Computed values

With HISS, we obtain for a gallium dangling bond back-bonded to three arsenic atoms near the interface of HfO2 with the (110) surface of GaAs (1.0 Å into the GaAs from interface 1, the upper (110) face of GaAs against HfO2, total charge +1, reaction: Ga-H + H in a bond of the channel → bare Ga + H2) (remark: one path at one site in one model; the bonds that change differ from those named; not checked against measurements) a ΔE of the initial state vs. lone neutral DB, free H2 and one hole at E_VBM(GaAs) of -0.96 eV, an energy of the transition state measured from the separated neutral dangling bond, H2 gas molecule and hole at the top of the GaAs valence band of -0.22 eV and an EFS relative to isolated DB⁰ + H2(g) + h⁺ at the GaAs VBM of -1.13 eV.
With RPBE ΔSCF on r2SCAN+rVV10 geometries, we obtain for a surface Ta atom (bonded to 10 Ta, and to N of the adsorbate; 0.3 Å above the adsorbate-free surface's top heavy atom; one of 4 alike) beside the adsorbed product of the step Hf(NMe2)4 → Hf(NMe2)3* + NMe2* on bare Ta(110) (coverage 0.81 per nm²) (remark: its lab check passed, but had no case like this; the product may have lower forms) a binding energy of the Ta 4f7/2 photoemission line (zero at the Fermi level, calibrated using one measured line) of 22.13 eV and a binding energy offset of the tantalum 4f7/2 photoemission peak from the substrate's own peak of 0.56 eV.